Experiment gives HfO2 (phase not stated) an electron affinity of 2.5 eV. With PBE, we obtain for the (100) surface of HfO2 [Pca21] (13.2 Å film) a CBM depth below vacuum of 2.84 eV.
With PBEsol, we obtain for neutral antisite Al on the In sublattice in AlInO₃ [R32] (40-atom host supercell, chemical potentials taken from the elemental phases) a defect formation energy of -3.44 eV.
With r²SCAN, we obtain for the (001) surface plane of TiHfO₄ [C2/m] (12.9 Å slab) a CBM depth below vacuum of 3.43 eV.
With PBEsol, we obtain for the (10-10) surface plane of HfN [P6₃/mmc] (10.8 Å slab) an average distance from each atom to its closest neighbor of 2.206 Å, a z_max − z_min of the slab's atomic positions of 9.484 Å and a minimum interatomic distance of 2.162 Å.
Calculations on the (11-20) surface plane of wurtzite MgTe (11.4 Å slab) with r²SCAN yield an E_surf of 0.36 J m⁻².
Calculations on an atomically thin sheet of MoWSeTe₃ [C2/m] (1 monolayer) with PW91 (remark: doubtful) yield an ionization energy of 4.93 eV.
With PET-OMAD-S (machine-learned potential), we obtain for an atomically thin sheet of ZrHf₂Se₄S₂ an alloy formation energy referenced to the corresponding Hf₂ZrSe₆ and Hf₂ZrS₆ sheets of -1.815 meV per atom.
With PET-OMat-S (machine-learned potential), we obtain for Ni3PtGeSi3 [Pm] an E_form of -0.47 eV per atom.
With PBE, we obtain for the (010) surface plane of WNb₂CN₂ [Amm2] (8.9 Å slab) a DOS near E_F (about ±0.2 eV) of 0.506 states/eV per atom.
With PBE, we obtain for Al₆NbTa [C2/m] a DOS near E_F (about ±0.4 eV) of 0.164 states/eV per atom.
Calculations on the (11-20) surface of CaCdGeP2 [P63mc] (7.9 Å film) with PBEsol yield an ionization energy of 4.62 eV.
With PBEsol, we obtain for the (10-10) surface plane of Al₂CuIr [P6₃mc] (3.6 Å slab) an E_vac − E_F of 4.56 eV.